First-principles data

With HSE06, we obtain for a Na-on-Al substitution in Al7GaN8 (Cm, No. 8) (chemically ordered alloy, 2a site, 4 N neighbors, mean bond length 1.90 Å) (remark: this charge state isn't settled) a dNN(Na–N) at q = +1 of 2.19 angstrom, a magnitude of the Na displacement from its lattice site for defect charge +1 of 0.09 angstrom, a dNN(Na–N) at q = -1 of 2.17 angstrom, a magnitude of the Na displacement from its lattice site for defect charge -1 of 0.04 angstrom, a dNN(Na–N) at q = -2 of 2.17 angstrom and a magnitude of the Na displacement from its lattice site for defect charge -2 of 0.01 angstrom.
Calculations on a Na-on-In substitution in Al7InN8 (Cm, No. 8) (ordered alloy) with r²SCAN (remark: this charge state isn't settled) yield a dNN(Na–N) at q = +4 of 2.31 angstrom, a magnitude of the Na displacement from its lattice site for defect charge +4 of 1.36 angstrom, a dNN(Na–N) at q = -1 of 2.14 angstrom, a magnitude of the Na displacement from its lattice site for defect charge -1 of 0.06 angstrom, a dNN(Na–N) at q = -2 of 2.15 angstrom and a magnitude of the Na displacement from its lattice site for defect charge -2 of 0.01 angstrom.